Simulation summary

DFT-PBEsol gives HTc3 [P6_3/mmc] a bulk elastic modulus of 326 GPa.

DFT-r2SCAN predicts that Ag3Al2Cu2Ni [P4/nmm] has a crystallographic density D_x of 8.33 g cm⁻³, an energy relative to competing phases of 28 meV/atom, a cohesive energy of the solid of 3.76 eV per atom and a DOS at E_F of 0.29 per eV per atom.

DFT-r2SCAN predicts that S2Sc2Te [Fdd2] has a V/N of 24 Å3/atom.

DFT-r2SCAN gives CuHgBeAlTe4 [I-4] a formation energy of -0.4 eV per atom.